First-principles data

| Crystal | Space group | Theory | Formation energy [eV/atom] | measured |
|---|---|---|---|---|
| Pd3GeSb2 | Pnma, no. 62 | r2SCAN | -0.4 | - |
| MoCdSrBaO6 | R-3, no. 148 | r2SCAN+rVV10 | -2.6 | - |
| Ru4YCs3Si2P2 | P4/nmm, no. 129 | r2SCAN+rVV10 | -0.7 | - |
| PdLiF6 | R-3, no. 148 | r2SCAN+rVV10 | -1.8 | - |
| tin(II) oxide | P2_13, no. 198 | r2SCAN | -1.3 | SnO (P4/nmm): formation enthalpy = -286.2 kJ/mol (298 K) |
| GaCuTeS | Cc, no. 9 | r2SCAN+rVV10 | -0.5 | - |
| Os4TaZrSc2 | P4/mmm, no. 123 | r2SCAN | -0.6 | - |
| SnMgGd | I4/mmm, no. 139 | r2SCAN | -0.6 | - |